Relaxed structures from a DFT study of these cases:
- C on O's site with added H near the interface of amorphous HfO2 on amorphous InGaZnO4
- C on O's site near the interface of amorphous HfO2 on amorphous InGaZnO4

They can include metastable forms and reference structures, such as a clean host or a free molecule. Learned potentials proposed many of the starting structures, and made any amorphous part.

A periodic cell (CGa20HHf40In20O159Zn20, charge +6, net moment 1 μB), relaxed in r2SCAN:
261
Lattice="11 0 0 0 11 0 0 0 26.3517" pbc="T T T"
O 7.948 1.135 0.102
O 6.077 8.508 0.138
In 1.75 9.437 0.261
O 4.449 5.789 0.431
O 5.271 0.172 0.525
Ga 0.892 4.41 0.734
O 3.472 8.384 0.687
O 10.433 5.665 0.843
In 9.649 2.173 0.901
Zn 5.245 2.091 0.984
O 0.258 8.022 1.201
O 7.226 5.499 1.555
Zn 6.966 7.529 1.556
O 7.681 9.834 1.585
In 1.951 1.142 1.932
In 4.914 9.637 1.855
In 9.744 9.577 1.886
O 0.737 2.882 1.984
O 1.864 5.436 2.043
O 0.812 10.357 1.96
Zn 7.292 0.649 2.099
Ga 9.033 5.538 2.092
In 3.648 6.716 2.093
O 3.694 2.31 2.246
O 8.761 7.446 2.305
O 6.52 2.433 2.51
Zn 6.123 4.28 2.521
O 9.25 3.748 2.593
Ga 0.725 6.87 2.584
O 9.241 0.977 2.734
Zn 3.025 3.964 2.927
O 5.378 7.809 2.861
O 3.322 10.606 2.854
O 2.112 7.879 3.253
O 4.648 5.056 3.416
O 5.904 10.876 3.51
Ga 1.829 9.716 3.593
Zn 4.378 1.143 3.704
Zn 8.195 2.535 3.744
O 10.502 5.985 3.689
In 0.114 3.875 3.787
O 10.211 9.244 3.977
O 1.301 0.616 4.185
In 9.054 7.515 4.422
O 7.59 5.866 4.55
In 10.223 0.35 4.563
O 2.015 3.929 4.596
In 5.63 6.718 4.622
Ga 6.752 10.217 4.94
O 10.184 2.572 5.12
O 7.141 2.879 5.331
O 3.667 6.503 5.324
O 8.252 0.231 5.404
O 7.184 8.462 5.351
O 3.854 1.943 5.504
O 2.262 9.481 5.469
In 3.598 4.389 5.801
Ga 7.296 4.611 5.86
In 2.146 0.591 6.125
Zn 5.625 1.957 6.109
Ga 2.969 7.929 6.154
O 5.589 5.111 6.423
O 10.971 10.677 6.481
O 5.936 10.883 6.512
O 9.678 7.552 6.573
Zn 0.408 8.812 6.657
Ga 10.623 2.962 6.847
Ga 7.9 0.858 7.089
O 4.58 8.313 7.075
O 0.228 4.66 7.206
O 8.498 4.772 7.25
O 1.561 7.331 7.176
In 7.928 8.499 7.372
Ga 9.935 5.929 7.459
O 1.036 1.874 7.563
Zn 5.217 6.564 7.747
Ga 4.822 9.994 7.711
O 9.272 2.001 7.767
O 6.611 2.012 7.883
O 3.23 4.276 7.934
O 3.169 10.813 7.918
Zn 1.785 5.648 8.086
O 8.416 10.373 8.199
In 10.609 0.345 8.411
O 6.997 7.078 8.409
Zn 2.196 2.782 8.76
In 7.778 3.504 8.776
O 0.718 9.47 8.767
Zn 5.402 1.365 9.222
O 10.278 6.496 9.216
Ga 2.401 9.991 9.443
O 5.614 10.493 9.358
O 4.441 6.239 9.553
O 3.957 2.419 9.673
Ga 4.406 4.336 9.693
O 6.266 4.421 9.818
Ga 0.063 8.093 9.84
O 1.873 5.86 9.981
O 9.288 3.774 10.096
O 3.672 8.775 10.073
In 8.147 10.345 10.338
O 9.954 0.675 10.362
In 6.462 6.603 10.416
O 9.5 8.752 10.476
O 1.406 3.03 10.62
O 2.012 0.275 10.663
Ga 9.708 5.468 10.664
O 6.856 1.48 10.815
Ga 3.077 7.093 10.792
O 6.81 8.708 10.905
Ga 5.148 9.49 10.929
O 1.396 8.248 11.105
In 10.441 2.627 11.34
Ga 1.768 4.754 11.486
O 8.264 6.21 11.482
In 3.046 1.964 11.556
O 3.697 4.117 11.584
Zn 0.404 10.901 11.636
C 6.265 1.683 11.888
O 10.897 4.819 11.909
O 5.016 6.933 12.054
In 8.956 8.205 12.41
O 2.531 6.205 12.515
O 8.195 10.349 12.521
O 4.984 9.97 12.694
H 7.277 10.333 12.829
O 10.766 1.409 12.941
Ga 4.344 5.375 12.929
Ga 1.007 8.264 12.918
O 10.732 9.633 12.897
O 6.66 1.613 13.043
Zn 7.639 5.408 13.227
O 10.63 7.086 13.206
O 2.638 1.144 13.36
Zn 5.748 8.191 13.434
O 5.976 4.537 13.451
O 1.253 3.749 13.748
O 7.569 7.5 13.749
Zn 9.671 10.993 13.838
Zn 3.478 10.374 13.893
O 9.162 4.582 14.094
Hf 0.026 5.344 14.078
O 2.355 8.609 14.072
Hf 1.135 1.939 14.539
O 4.105 5.572 14.853
Hf 6.578 1.336 15.105
O 8.334 0.323 15.243
O 4.943 8.308 15.206
O 0.224 0.123 15.45
O 4.848 2.391 15.445
Hf 3.155 7.297 15.366
O 1.435 6.138 15.483
Zn 8.324 7.123 15.48
O 10.285 2.549 15.612
Hf 5.624 4.344 15.554
O 7.372 3.009 15.733
O 2.905 10.746 15.699
O 9.928 6.073 15.937
O 5.533 10.9 15.957
O 7.12 5.655 16.052
O 2.202 2.35 16.236
Hf 9.015 4.163 16.2
Hf 9.668 0.919 16.636
O 7.801 8.566 16.635
Hf 5.915 9.071 16.827
Hf 1.343 9.965 16.815
Hf 3.951 1.124 16.861
O 2.535 8.169 17.09
O 10.833 8.366 17.084
Hf 0.503 6.456 17.305
O 10.926 4.314 17.402
O 5.294 4.418 17.525
O 5.205 7.447 17.834
Hf 1.754 3.434 17.855
O 8.326 4.623 18.03
O 10.73 10.743 17.957
O 5.672 1.488 18.067
O 2.558 10.87 18.148
O 9.345 2.146 18.194
Hf 6.72 6.003 18.236
Hf 9.177 8.88 18.222
O 8.255 10.7 18.338
O 2.077 5.409 18.43
O 3.391 2.427 18.526
O 5.243 9.914 18.611
O 8.103 7.328 19.033
O 0.871 2.222 19.085
Hf 3.659 8.566 19.1
Hf 5.227 3.264 19.24
O 10.584 6.19 19.194
Hf 9.895 3.94 19.267
Hf 9.766 0.681 19.671
O 1.694 7.995 19.651
Hf 6.312 0.378 19.797
Hf 2.555 0.953 19.948
O 5.908 5.273 19.853
O 10.004 8.908 20.04
O 6.888 2.517 20.168
Hf 1.423 6.001 20.344
O 4.595 1.338 20.495
O 8.668 4.916 20.51
O 4.331 7.605 20.63
O 3.063 10.016 20.568
O 0.558 0.227 20.669
O 0.472 4.27 20.729
O 8.19 0.186 20.838
O 9.663 2.423 20.759
O 4.171 3.885 20.864
Hf 9.283 6.821 20.875
Hf 0.775 9.213 21.135
O 6.022 10.048 21.486
O 2.288 2.145 21.579
Hf 7.632 3.618 21.713
Hf 4.738 5.751 21.666
O 0.206 7.121 21.702
O 7.912 7.927 21.815
Hf 0.385 2.508 21.926
O 2.589 6.023 21.966
O 6.597 5.261 22.349
Hf 4.229 9.33 22.316
Hf 4.201 2.441 22.419
Hf 7.938 9.863 22.395
O 2.142 8.768 22.607
O 10.13 9.614 22.596
O 9.055 5.785 22.836
O 4.04 0.311 22.893
O 6.264 2.508 22.896
O 5.118 7.501 23.085
O 8.854 2.997 23.214
O 4.217 4.387 23.265
O 0.568 0.99 23.467
Hf 1.608 7.019 23.46
O 0.531 3.6 23.556
Hf 7.341 6.815 23.553
O 8.575 0.229 24.009
O 7.328 8.859 24.128
Hf 9.756 4.551 24.347
O 3.345 2.223 24.381
Hf 10.45 10.522 24.392
O 4.023 9.361 24.523
O 6.18 0.403 24.61
Hf 7.439 2.049 24.552
O 0.17 6.135 24.608
O 3.008 6.427 24.724
Hf 4.191 0.329 24.921
O 5.964 5.991 24.873
O 0.669 8.741 24.917
Hf 1.264 2.149 25.023
Hf 4.025 4.424 25.23
O 8.58 6.434 25.249
Hf 4.643 7.518 25.287
O 8.298 3.678 25.554
O 5.613 3.189 25.794
Hf 7.324 10.105 25.822
O 10.783 3.392 25.912
Hf 10.232 7.375 25.876
O 9.354 9.346 25.944
O 10.903 0.838 25.978
O 2.297 3.775 26.068
Zn 6.909 4.88 26.11
O 2.458 0.48 26.173

A periodic cell (CGa20HHf40In20O159Zn20, charge +7), relaxed in r2SCAN:
261
Lattice="11 0 0 0 11 0 0 0 26.3517" pbc="T T T"
O 7.964 1.043 0.099
O 6.035 8.459 0.065
In 1.716 9.393 0.229
O 4.362 5.772 0.362
O 5.287 0.158 0.497
Ga 0.897 4.313 0.745
O 10.371 5.504 0.717
O 3.442 8.361 0.656
In 9.683 2.022 0.925
Zn 5.231 2.064 1.017
O 0.238 7.904 1.203
Zn 6.983 7.446 1.431
O 7.19 5.399 1.509
O 7.677 9.73 1.546
In 4.944 9.602 1.803
In 9.746 9.471 1.887
O 0.845 10.269 1.948
In 1.989 1.079 1.969
O 0.76 2.809 2.009
O 1.833 5.386 2.028
Ga 9.012 5.427 2.03
In 3.629 6.684 2.035
Zn 7.282 0.569 2.071
O 3.704 2.298 2.297
O 8.72 7.315 2.318
O 6.512 2.397 2.572
O 9.261 3.654 2.576
Zn 6.085 4.246 2.554
Ga 0.745 6.835 2.637
O 9.249 0.852 2.733
O 5.381 7.769 2.764
O 3.372 10.579 2.796
Zn 3.033 3.948 2.971
O 2.17 7.789 3.318
O 4.614 5.134 3.427
O 5.944 10.819 3.493
Ga 1.929 9.662 3.588
Zn 4.436 1.097 3.746
Zn 8.236 2.415 3.723
O 10.501 5.903 3.663
In 0.125 3.818 3.796
O 10.242 9.111 3.942
O 1.323 0.528 4.159
In 9.065 7.406 4.422
In 5.73 6.745 4.511
In 10.277 0.216 4.574
O 2.025 4.061 4.627
O 7.533 5.681 4.58
Ga 6.776 10.188 4.945
O 10.277 2.478 5.117
O 7.133 8.376 5.292
O 2.563 9.526 5.386
O 3.841 1.858 5.502
O 7.411 2.52 5.468
O 8.387 10.945 5.472
Ga 7.277 4.35 5.818
In 3.563 4.354 5.9
O 4.173 6.483 5.894
In 2.191 0.547 6.12
Ga 3.115 8.016 6.214
Zn 5.567 2.142 6.263
O 5.556 4.203 6.476
O 0.121 10.534 6.485
O 6.034 10.965 6.511
O 9.643 7.482 6.556
Zn 0.387 8.674 6.782
Ga 10.631 2.93 6.856
Ga 7.906 0.934 6.976
O 1.638 7.263 6.983
O 8.446 4.701 7.209
O 0.193 4.639 7.284
In 7.9 8.49 7.328
O 4.564 8.57 7.264
O 1.045 1.829 7.525
Ga 9.847 5.87 7.495
O 9.323 1.933 7.757
Zn 5.056 6.745 7.754
Ga 4.886 10.249 7.777
O 6.664 1.968 8.027
O 3.1 4.407 8.029
O 3.199 10.978 8
Zn 1.693 5.768 8.204
O 8.458 10.32 8.181
O 6.911 7.016 8.276
In 10.61 0.254 8.372
Zn 2.146 2.808 8.692
In 7.691 3.571 8.787
O 0.796 9.329 8.842
O 10.123 6.503 9.221
Zn 5.423 1.536 9.385
Ga 2.399 10.106 9.474
O 5.705 10.688 9.454
O 4.3 6.373 9.551
O 3.92 2.527 9.673
Ga 4.312 4.465 9.652
O 6.163 4.522 9.786
Ga 0.268 7.932 10.044
O 1.613 6.38 10.094
O 9.153 3.757 10.164
O 3.681 8.949 10.179
O 9.968 0.632 10.341
In 6.403 6.654 10.336
In 8.255 10.246 10.306
O 1.329 3.276 10.486
O 1.864 0.43 10.609
O 9.687 8.731 10.636
Ga 9.556 5.483 10.67
O 6.83 8.716 10.806
Ga 5.229 9.612 10.918
Ga 3.122 7.315 10.969
In 10.46 2.585 11.212
O 6.699 2 11.279
In 2.862 2.125 11.443
O 1.417 8.615 11.431
O 3.558 4.333 11.484
O 8.14 6.269 11.467
Ga 1.675 4.956 11.592
Zn 0.344 10.736 11.638
O 10.785 4.909 11.904
O 4.988 6.978 12.029
C 6.542 1.855 12.434
In 8.941 8.296 12.518
O 8.146 10.529 12.474
O 2.539 6.436 12.619
O 5.123 10.051 12.685
H 7.226 10.495 12.789
O 10.995 1.496 12.878
Ga 4.309 5.404 12.922
O 10.57 9.727 13.126
Zn 7.441 5.488 13.155
Ga 0.879 8.375 13.181
O 2.932 1.39 13.322
O 10.567 7.097 13.339
O 1.477 3.977 13.413
O 5.873 4.446 13.387
Zn 5.716 8.244 13.387
O 6.387 1.643 13.552
O 7.486 7.544 13.73
Zn 3.923 10.807 13.944
Zn 9.807 0.238 14.028
O 8.939 4.719 14.043
Hf 10.884 5.251 14.057
Hf 1.381 2.231 14.351
O 1.956 8.707 14.593
O 4.076 5.493 14.833
O 4.846 8.279 15.118
O 10.465 3.046 15.217
Hf 3.081 7.18 15.33
O 0.719 0.383 15.367
O 1.366 6.009 15.433
Zn 8.217 7.107 15.448
Hf 5.522 4.093 15.499
O 9.08 0.674 15.7
O 4.459 2.431 15.687
O 3.367 10.626 15.734
O 7.282 2.952 15.841
O 7.038 5.619 15.993
O 9.835 6.078 15.952
O 5.991 0.063 16.051
Hf 8.86 4.212 16.102
O 1.741 2.543 16.351
O 7.743 8.721 16.442
Hf 1.497 9.847 16.493
Hf 5.808 9.12 16.663
Hf 7.505 1.177 16.783
Hf 10.798 1.606 16.79
O 10.886 8.394 16.907
Hf 4.215 0.991 16.976
O 2.612 8.053 17.083
Hf 0.446 6.457 17.19
O 10.874 4.18 17.445
O 5.279 4.431 17.505
O 10.586 10.743 17.795
O 5.229 7.566 17.858
Hf 9.191 9.079 17.89
O 9.145 2.131 18.005
O 8.248 4.661 18.02
O 5.936 1.624 18.138
Hf 1.768 3.55 18.137
Hf 6.606 6.016 18.095
O 2.459 10.739 18.051
O 2.078 5.566 18.316
O 5.05 10.122 18.418
O 7.975 10.756 18.393
O 3.407 2.347 18.503
O 0.72 1.882 18.709
O 8.117 7.437 18.745
Hf 3.606 8.606 19.005
O 10.546 6.19 19.057
Hf 9.772 3.971 19.216
Hf 5.272 3.347 19.287
Hf 9.748 0.632 19.562
O 1.64 8.036 19.599
Hf 2.548 0.848 19.845
O 5.836 5.361 19.787
O 9.906 9.05 19.831
Hf 6.355 0.378 19.932
O 0.767 4.082 20.121
Hf 1.339 6.051 20.235
O 6.922 2.663 20.282
O 4.625 1.351 20.47
Hf 9.176 7.032 20.459
O 3.052 10.022 20.532
O 9.777 2.408 20.621
O 8.767 5.035 20.589
O 4.245 7.651 20.597
O 0.507 0.223 20.651
O 4.09 3.902 20.808
O 8.223 0.214 20.886
Hf 0.704 9.189 21.077
O 6.034 9.974 21.427
O 2.263 2.067 21.461
O 0.043 7.118 21.533
Hf 4.619 5.786 21.601
O 7.962 7.811 21.826
Hf 0.365 2.23 21.943
Hf 7.669 3.763 21.881
O 2.45 6.001 21.898
O 6.436 5.307 22.265
Hf 4.171 9.289 22.283
Hf 4.187 2.432 22.371
Hf 7.964 9.776 22.384
O 2.067 8.735 22.528
O 10.113 9.548 22.535
O 4.079 0.284 22.846
O 6.262 2.567 22.961
O 8.694 5.312 23.104
O 5.028 7.483 23.068
O 8.946 2.731 23.191
O 4.114 4.363 23.212
O 0.617 0.84 23.448
Hf 1.512 6.987 23.419
O 0.563 3.449 23.482
Hf 7.264 6.734 23.572
O 8.585 0.096 24.017
O 7.291 8.808 24.069
O 3.347 2.164 24.326
Hf 9.826 4.293 24.362
Hf 10.453 10.388 24.396
Hf 7.477 1.932 24.521
O 0.014 6.059 24.451
O 3.943 9.339 24.489
O 6.199 0.318 24.565
O 2.899 6.424 24.671
O 5.867 5.898 24.833
Hf 4.216 0.289 24.888
O 0.657 8.629 24.884
Hf 1.322 2.017 25.034
Hf 4.011 4.369 25.187
Hf 4.558 7.476 25.253
O 8.419 6.591 25.354
O 8.291 3.567 25.532
O 5.557 3.154 25.821
Hf 7.345 10.016 25.789
O 10.932 0.674 25.947
O 10.824 3.196 25.93
Hf 10.186 7.256 25.858
O 9.373 9.271 25.934
O 2.281 3.706 26.031
Zn 6.901 4.797 26.049
O 2.48 0.46 26.156

A periodic cell (CGa20HHf40In20O159Zn20, charge +5), relaxed in r2SCAN:
261
Lattice="11 0 0 0 11 0 0 0 26.3517" pbc="T T T"
O 7.949 1.16 0.096
O 6.068 8.52 0.147
In 1.737 9.442 0.272
O 4.426 5.812 0.427
O 5.261 0.18 0.526
Ga 0.864 4.408 0.733
O 3.463 8.396 0.689
In 9.66 2.153 0.924
O 10.415 5.675 0.855
Zn 5.227 2.099 0.991
O 0.235 8.032 1.2
O 7.217 5.507 1.545
Zn 6.94 7.527 1.567
O 7.676 9.858 1.577
In 1.939 1.144 1.945
In 4.898 9.648 1.861
In 9.726 9.57 1.892
O 0.699 2.869 1.974
O 1.84 5.432 2.039
O 0.789 10.366 1.963
Zn 7.278 0.667 2.095
Ga 9.015 5.556 2.111
In 3.63 6.723 2.103
O 3.678 2.306 2.25
O 8.735 7.464 2.317
O 6.511 2.447 2.508
Zn 6.12 4.295 2.529
O 9.226 3.762 2.605
Ga 0.699 6.865 2.576
O 9.219 0.992 2.747
Zn 3.021 3.97 2.92
O 5.361 7.822 2.877
O 3.302 10.602 2.872
O 2.084 7.889 3.22
O 4.631 5.072 3.385
O 5.893 10.887 3.495
Ga 1.794 9.716 3.597
Zn 4.36 1.143 3.72
O 10.474 6.001 3.693
Zn 8.166 2.553 3.765
In 0.085 3.882 3.784
O 10.185 9.262 3.982
O 1.28 0.624 4.186
In 9.016 7.54 4.441
O 7.555 5.898 4.547
In 10.201 0.366 4.57
O 1.985 3.89 4.562
In 5.567 6.737 4.656
Ga 6.733 10.242 4.939
O 10.169 2.578 5.128
O 3.549 6.484 5.231
O 7.092 2.926 5.332
O 8.223 0.275 5.402
O 7.181 8.5 5.375
O 3.833 1.943 5.498
O 2.164 9.447 5.469
In 3.529 4.396 5.804
Ga 7.258 4.654 5.872
In 2.107 0.616 6.13
Zn 5.594 1.976 6.141
Ga 2.897 7.887 6.132
O 5.543 5.191 6.385
O 10.936 10.721 6.495
O 5.881 10.899 6.48
O 9.655 7.603 6.59
Zn 0.396 8.85 6.671
Ga 10.639 2.986 6.848
O 4.554 8.271 6.969
Ga 7.912 0.898 7.092
O 0.188 4.707 7.138
O 8.453 4.819 7.263
O 1.541 7.356 7.254
Ga 9.9 5.964 7.45
In 7.908 8.563 7.414
O 1.04 1.918 7.601
Ga 4.76 9.959 7.621
O 9.277 2.041 7.767
Zn 5.174 6.569 7.786
O 3.104 10.758 7.845
O 6.626 2.027 7.883
O 3.171 4.3 7.866
Zn 1.73 5.627 8.112
O 8.386 10.438 8.239
In 10.602 0.392 8.433
O 6.961 7.117 8.398
Zn 2.206 2.817 8.85
In 7.812 3.509 8.799
O 0.701 9.535 8.786
Zn 5.427 1.301 9.204
O 10.311 6.522 9.196
O 5.46 10.409 9.281
Ga 2.428 9.965 9.418
O 4.022 2.472 9.553
O 4.442 6.202 9.582
Ga 4.463 4.317 9.746
O 6.33 4.457 9.832
Ga 10.989 8.166 9.808
O 9.396 3.793 10.038
O 1.891 5.604 10.018
O 3.615 8.658 10.038
O 10.007 0.705 10.396
In 6.526 6.624 10.413
O 9.428 8.79 10.439
In 8.127 10.451 10.414
O 2.222 0.206 10.715
Ga 9.805 5.475 10.656
Ga 2.963 6.984 10.707
O 1.543 2.887 10.754
O 6.621 1.244 10.869
O 6.806 8.764 10.886
Ga 5.09 9.42 10.886
O 1.327 8.099 11.055
In 10.52 2.641 11.319
O 8.348 6.221 11.465
In 3.47 1.824 11.597
O 3.823 4.056 11.632
Ga 1.877 4.587 11.644
Zn 0.597 0.012 11.683
C 5.824 1.411 11.881
O 10.944 4.813 11.929
O 5.257 6.833 12.113
In 8.98 8.205 12.388
O 2.662 6.2 12.475
O 8.259 10.316 12.582
O 4.88 9.816 12.664
O 10.818 9.671 12.818
Ga 4.464 5.346 12.919
Ga 1.029 8.263 12.875
H 7.349 10.387 12.901
O 6.356 1.351 13.03
O 10.805 1.45 12.959
Zn 7.659 5.432 13.2
O 10.65 7.109 13.25
O 2.65 1.093 13.369
Zn 5.792 8.185 13.439
O 6.063 4.463 13.501
O 1.395 3.82 13.655
O 7.624 7.504 13.76
Zn 9.745 10.996 13.802
Zn 3.473 10.33 13.909
O 9.185 4.627 14.099
Hf 0.044 5.353 14.073
O 2.329 8.579 14.086
Hf 1.231 2 14.469
O 4.16 5.559 14.846
Hf 6.62 1.353 15.027
O 8.423 0.385 15.224
O 4.958 8.288 15.223
Hf 3.17 7.266 15.343
O 0.337 0.184 15.435
O 4.898 2.386 15.496
O 1.468 6.082 15.499
Zn 8.358 7.15 15.489
O 10.395 2.661 15.567
Hf 5.673 4.334 15.566
O 7.433 3.021 15.704
O 3.024 10.634 15.769
O 5.641 10.919 15.944
O 9.961 6.111 15.951
O 7.155 5.67 16.08
O 2.264 2.328 16.202
Hf 9.03 4.22 16.204
Hf 9.769 1.034 16.544
O 7.804 8.595 16.633
Hf 5.909 9.083 16.823
Hf 1.347 9.956 16.802
Hf 4.016 1.09 16.872
O 2.511 8.106 17.086
O 10.842 8.38 17.096
Hf 0.55 6.489 17.318
O 10.947 4.341 17.409
O 5.323 4.423 17.546
Hf 1.78 3.438 17.802
O 5.227 7.459 17.875
O 10.614 10.736 17.905
O 8.345 4.63 18.045
O 5.688 1.495 18.103
O 9.328 2.142 18.156
Hf 9.152 8.906 18.221
O 2.458 10.886 18.159
Hf 6.727 6 18.254
O 3.397 2.418 18.514
O 2.107 5.392 18.453
O 8.102 10.63 18.516
O 5.135 9.964 18.553
O 0.87 2.264 19.041
O 8.122 7.324 19.033
Hf 3.652 8.55 19.091
Hf 5.221 3.26 19.25
O 10.608 6.18 19.201
Hf 9.926 3.946 19.256
O 1.69 7.982 19.646
Hf 9.718 0.681 19.651
Hf 6.338 0.373 19.799
Hf 2.549 0.969 19.939
O 5.92 5.268 19.879
O 10.007 8.903 20.038
O 6.883 2.513 20.18
Hf 1.431 5.979 20.354
O 4.576 1.349 20.505
O 8.686 4.918 20.511
O 0.524 0.239 20.638
O 4.328 7.613 20.635
O 3.036 10.019 20.562
O 9.666 2.43 20.718
O 0.466 4.269 20.769
O 8.199 0.251 20.927
O 4.15 3.895 20.866
Hf 9.294 6.826 20.866
Hf 0.781 9.222 21.114
O 6.023 10.032 21.458
O 2.263 2.14 21.583
Hf 7.637 3.626 21.701
Hf 4.738 5.753 21.675
O 0.212 7.126 21.704
O 7.917 7.924 21.816
Hf 0.355 2.495 21.933
O 2.592 6.035 21.979
Hf 4.223 9.334 22.306
Hf 4.188 2.442 22.413
O 6.597 5.261 22.362
Hf 7.944 9.86 22.396
O 2.136 8.783 22.606
O 10.127 9.609 22.6
O 9.053 5.784 22.834
O 4.048 0.314 22.891
O 6.264 2.521 22.898
O 5.112 7.508 23.083
O 8.89 2.973 23.172
O 4.212 4.388 23.271
O 0.563 0.981 23.47
Hf 1.598 7.037 23.459
O 0.531 3.59 23.566
Hf 7.336 6.819 23.555
O 8.574 0.223 24.019
O 7.311 8.868 24.129
Hf 9.754 4.551 24.324
O 3.325 2.218 24.377
Hf 10.45 10.512 24.394
Hf 7.458 2.041 24.522
O 4.018 9.37 24.518
O 6.175 0.416 24.613
O 0.166 6.134 24.609
O 2.998 6.441 24.721
Hf 4.184 0.334 24.922
O 5.955 6.01 24.878
O 0.668 8.741 24.92
Hf 1.251 2.15 25.024
Hf 4 4.439 25.234
O 8.572 6.454 25.243
Hf 4.635 7.529 25.29
O 8.255 3.707 25.474
O 5.573 3.217 25.82
Hf 7.319 10.115 25.823
O 10.748 3.392 25.915
Hf 10.222 7.374 25.872
O 9.347 9.346 25.94
O 10.9 0.832 25.979
O 2.273 3.778 26.068
Zn 6.879 4.873 26.11
O 2.453 0.479 26.181
